Simulation summary

PBEsol on HSE06 geometries predicts that a Si_Hf-N_i pair in baddeleyite-type hafnium dioxide (charge 0, spin 1/2, about C1 symmetry, nucleus: Hf with 6 O at 2.03 to 2.21 Å and 1 N at 2.32 Å, 2.32 Å from the atom with the most spin) (remark: this charge is never the stable one; the isotropic part lacks core polarization) has an isotropic hyperfine coupling constant of ¹⁷⁷Hf of -10.1 MHz and a ¹⁷⁷Hf anisotropic hyperfine parameter b (A∥ = a + 2b) of -0.93 MHz.